First-principles data

| Formula | Symmetry | Functional | Atomic volume [Å³/atom] |
|---|---|---|---|
| ordered Na0.75Li0.25I | R-3m, rhombohedral | PET-OMat-S (machine-learned potential) | 32.9 |
| GeSiCSn | P3m1, trigonal | SevenNet-0 (machine-learned potential) | 18.8 |
| Ca2PbTiO6 | I4/m, tetragonal | DFT-PBEsol | 12.4 |
| ZrHfGeSiO8 | Pmmm, orthorhombic | SevenNet-0 (machine-learned potential) | 11.1 |